{"compound": "YTl2BiS4", "space_group": "P2/m", "system": "neutral S-on-Bi antisite, 32-atom cell, from the pure elements", "method": "GGA-PBEsol", "energy of formation [eV]": 2.66}
{"compound": "MgB4", "space_group": "Pnma", "system": "Pd substituting for Mg, 1 in 8", "method": "PET-OMat-S (machine-learned potential)", "substitutional energy [eV]": 1.20}
{"compound": "C2Mo3N2Ti", "space_group": "P3m1, no. 156", "system": "Ti(Mo)^0 center (site 1 of 3), 32 atoms per supercell, pure elements as reference", "method": "PET-OMat-S (machine-learned potential)", "energy of formation [eV]": -1.13}
{"compound": "Cl3Pu", "space_group": "P6_3/m, no. 176", "method": "LDA+U", "net spin moment [μB/atom]": 1.25}
{"compound": "Pb14Pd3Pt3", "space_group": "R3m, no. 160", "method": "PET-OMAD-S (machine-learned potential)", "G_VRH [GPa]": 12.07, "Young's modulus (Voigt–Reuss–Hill average) [GPa]": 34.15, "highest Γ-point phonon frequency of the simulation cell [1/cm]": 126.4, "νH": 0.415, "longitudinal wave velocity of the polycrystalline aggregate [km/s]": 2.554, "speed of sound (shear waves, polycrystal) [km/s]": 0.972}
{"compound": "InS2Sc4", "space_group": "P2_1/m, no. 11", "method": "LDA", "D(E) averaged from about 0.4 eV below to about 0.4 eV above EF [states/eV per atom]": 0.671}
{"compound": "Pd2Si", "space_group": "P4/nmm, no. 129", "system": "Al(Si) center, 1 out of 8", "method": "LAK", "D(E) averaged from about 0.4 eV below to about 0.4 eV above EF [states/eV per atom]": 0.148}
{"compound": "Ni7PdSe8", "space_group": "P-3m1", "method": "GGA-PBEsol", "D(E) averaged from about 0.4 eV below to about 0.4 eV above EF [states/eV per atom]": 0.677, "enthalpy of mixing ΔH_mix from the P63/mmc end members PdSe and NiSe [meV/atom]": 13.26}
{"compound": "AgNCO", "space_group": "P21/m", "method": "GW (G₀W₀@PBEsol)", "calculated max. energy gap near EF [eV]": 3.594, "calculated occupied-unoccupied gap [eV]": 3.594}
{"compound": "AlCo", "space_group": "P3m1, no. 156", "method": "PBEsol+DMFT", "largest paramagnetic-state d-shell local moment at long times [μ_B]": 0.979, "largest instantaneous d-electron local moment [μ_B]": 1.685}
{"compound": "LuO3V perovskite", "system": "(001) face, 10.3 Å thick film", "method": "HSE06", "remark": "doubtful", "calculated band gap [eV]": 2.11}
{"compound": "CoIn", "space_group": "P6/mmm, no. 191", "system": "Mg(In) center (site 2 of 2), 1 out of 18", "method": "GGA-PBEsol", "remark": "doubtful", "net μ_spin per cell [μ_B]": 17.02}
{"compound": "Ba2CuZnO4", "space_group": "P4/mmm", "system": "neutral H interstitial, 32-atom cell", "method": "r²SCAN", "largest displacement magnitude among host-lattice atoms [Å]": 0.388}
{"compound": "CoO6Sr2U", "space_group": "Fm-3m, no. 225", "method": "HSE06", "remark": "doubtful", "D(E) averaged from about 0.4 eV below to about 0.4 eV above EF [states/eV per atom]": 0.348, "near-EF spin polarization [%]": -100}
{"compound": "BaS6SnSr4", "space_group": "C2/m, no. 12", "method": "PET-MAD-S 1.6 (machine-learned potential)", "G_VRH [GPa]": 32.31, "Young's modulus (Voigt–Reuss–Hill average) [GPa]": 80.08, "highest Γ-point phonon frequency of the simulation cell [1/cm]": 249.6, "enthalpy of mixing ΔH_mix from the C2/m end members Ba5SnS6 and Sr5SnS6 [meV/atom]": 7.993, "νH": 0.239, "longitudinal wave velocity of the polycrystalline aggregate [km/s]": 4.891}
{"compound": "Y6MnAs2", "space_group": "P-62m", "method": "HSE06", "net spin moment [μB/atom]": 0.17}
{"compound": "Ga2Hf6Ni", "space_group": "P-62m, no. 189", "system": "Zr(Hf) center (14-fold site), 16.7% Zr substitution", "method": "PBEsol+DMFT", "largest paramagnetic-state d-shell local moment at long times [μ_B]": 0.036, "largest instantaneous d-electron local moment [μ_B]": 1.066}
{"compound": "cubic Hf3N4", "space_group": "I-43d, no. 220", "system": "Mn(Hf) center, 1 out of 12", "method": "vdW-DF2", "net μ_spin per cell [μ_B]": 3.074, "highest spin magnetic moment among all atomic sites [μ_B]": 3.150}
{"compound": "Mg2Pt9Y", "space_group": "P4/mmm, no. 123", "system": "Cu(Mg) center, 1 out of 4", "method": "GGA-PBEsol", "D(E) averaged from about 0.4 eV below to about 0.4 eV above EF [states/eV per atom]": 0.794}
{"compound": "Ga4MnNi3Y2", "space_group": "P-4m2, no. 115", "system": "V(Ni)^0 center (5-fold site), 30 atoms per supercell, pure elements as reference", "method": "MACE-MPA-0 (machine-learned potential)", "energy of formation [eV]": 0.92}
{"compound": "tetragonal O3W", "space_group": "P4/nmm, no. 129", "system": "Si(W) center, 1 out of 8", "method": "r²SCAN", "lattice constant a [Å]": 5.250, "lattice parameter c [Å]": 3.899, "doped-site bond distance d_avg, averaged over the 5 nearest neighbours [Å]": 1.765, "relative change in volume per atom [%]": -3.657}
{"compound": "Au5Ag2In3", "space_group": "C2/c", "system": "(001) surface, 7.7 Å film", "method": "HISS", "work function φ [eV]": 4.50}
{"compound": "ordered YSc1.5In0.5N3", "space_group": "C2, no. 5", "method": "mBEEF", "calculated max. energy gap near EF [eV]": 1.303, "calculated occupied-unoccupied gap [eV]": 1.303}
{"compound": "AuFe2Pd3", "space_group": "P4/mmm, no. 123", "system": "(110) face, 3.9 Å thick film", "method": "r²SCAN", "average nearest-neighbor distance [Å]": 2.578, "film thickness measured between the outermost atomic centers [Å]": 2.035, "shortest interatomic distance [Å]": 2.509}
{"compound": "Mg3RhPt2", "space_group": "P-3m1", "system": "(10-10) surface, 7.6 Å film", "method": "LDA", "D(E) averaged from about 0.2 eV below to about 0.2 eV above EF [states/eV per atom]": 0.467}
{"compound": "Al2N6Sc3Y", "space_group": "C2/m, no. 12", "system": "V(N)^0 center (next to 3 Al, 2 Sc and 1 Y), 36 atoms per supercell, pure elements as reference", "method": "GGA-PBEsol", "energy of formation [eV]": 3.24}
{"compound": "Ta2Mo2SSe6I", "space_group": "Cm", "system": "far pair", "method": "rVV10", "energy of the pair relative to the two isolated defects [eV]": 0.162}
{"compound": "Al5Ni3PtRu", "space_group": "P4mm, no. 99", "system": "(110) face, 4.2 Å thick film", "method": "HSE12", "work function φ [eV]": 4.85}
{"compound": "MnPd14Ga", "space_group": "P4/mmm", "system": "neutral H interstitial, 32-atom cell", "method": "GGA-PBEsol", "D(E) averaged from about 0.4 eV below to about 0.4 eV above EF [states/eV per atom]": 1.133, "near-EF spin polarization [%]": 3.42, "net μ_spin per cell [μ_B]": 10.17, "highest spin magnetic moment among all atomic sites [μ_B]": 3.899}
{"compound": "AlMg3Sr4", "space_group": "P4/mmm, no. 123", "system": "Sr(Mg)^0 center (8-fold site), 32 atoms per supercell, pure elements as reference", "method": "r²SCAN", "energy of formation [eV]": 0.55}
{"compound": "Fe2Pt3Ni", "space_group": "P4/mmm", "system": "(110) surface, 3.8 Å film", "method": "r²SCAN", "work function φ [eV]": 5.07}
{"compound": "Hg7Se2Te5", "space_group": "Cm, no. 8", "system": "P(Se) center (site 1 of 2), 1 out of 6", "method": "WC", "calculated occupied-unoccupied gap [eV]": 0.000}